Calculated properties

With r²SCAN+rVV10, we obtain for the complex of one HF molecule with a free-standing hexagonal BN monolayer whose pore (one missing six-atom ring) is lined by 6 H atoms, one per rim atom a ΔZPE at the permeation transition state relative to the gas phase of 0.062 eV.
Calculations on one Ar atom on free-standing monolayer h-BN with a four-atom hole (one N and its three neighbours) whose 6 rim atoms are replaced by O with r²SCAN+rVV10 yield a ΔZPE at the permeation transition state relative to the gas phase of 0.030 eV.